Computed values

crystal; system; functional; remark; Bader net atomic charge (NAC) of Hf [e]; total Bader charge of the ligands [e]; Hf atom outward displacement [Å]; smallest bond length linking the hafnium atom to the surface [Å]; number of remaining Hf–surface bonds
chlorinated monoclinic HfO₂(1̄11) surface at a Cl coverage of 9.2 nm⁻²; top Hf atom (originally bonded to 4 O and 3 Cl) carrying 3 HCOO (the surface has 3 Cl fewer), 1.31 nm² cell; r2SCAN+rVV10; includes the strain of a crowded layer; 2.68; -2.14; 2.53; 2.05; 3
bare monoclinic HfO2(-111); top Hf atom (originally bonded to 6 O) carrying 3 CH3COO (the surface has 3 H on its O atoms), 1.31 nm² cell; r2SCAN+rVV10; a state may be metastable; 2.76; -2.24; 0.05; 2.05; 5
amorphous HfF4; top Hf atom (originally bonded to 6 F) carrying 3 Br (the surface has 3 F fewer), 1.39 nm² cell; r2SCAN+rVV10; "a state may be metastable; one site of one small amorphous model"; 2.56; -1.68; 0.07; 2.04; 3